DFT results

crystal; symmetry; theory; ΔEf [eV per atom]; lab value
ZrNbMn4; R3m; r²SCAN; -0.06; -
La2VTe5; P4/mmm; r2SCAN+rVV10; -1.26; -
Mn6P2Te3; Cmme; r2SCAN+rVV10; -0.53; -
LiCo2Rh; F-43m; r²SCAN; 0.01; -
Au2RuTe3; Cm; r2SCAN+rVV10; -0.18; -
VI2; Pnnm; r2SCAN+U+rVV10; -0.69; VI2 (hexagonal, P-3m1): formation enthalpy -263.59 kJ/mol (298 K)
MnGeTeO6; P2_1; r2SCAN+U+rVV10; -1.63; -
La2TiAu4O2; Pnma; r2SCAN+rVV10; -1.75; -
Ta11Au2C9; R3m; r²SCAN; -0.64; -
Mn2MoO6; Pbcn; r2SCAN+U; -1.96; -
Tc(NH3)2O(OH)2; C2; r2SCAN+rVV10; -0.77; -
Au2AgGa; I-4; PBEsol; -0.12; -
olivine manganese orthogermanate; -; HSE06; -1.89; -
Li10MnVO7; P3m1; r2SCAN+U; -2.03; -
Zn2O(CN2); P-4m2; r2SCAN+rVV10; -0.65; -
Co2VSi; P63/mmc; r²SCAN; -0.33; -
Bi2Ni2O5; P2_1/c; r2SCAN+U+rVV10; -1.22; -
SiO2; I-43m; r²SCAN; -3.00; SiO2 (phase not stated): formation enthalpy -911 kJ/mol (298 K, crystalline)
NbNi3P3; Amm2; r2SCAN+rVV10; -0.67; -
RbNbO3 (rubidium niobate); P6_3mc; r²SCAN; -2.65; -
SrCo3O6; C2; r2SCAN+U; -1.62; -
CoSO3·5H2O; P1; r2SCAN+rVV10; -1.11; -
ScAl4Bi4; P2/m; r2SCAN+rVV10; -0.14; -
YCr; P6/mmm; r²SCAN; 0.36; -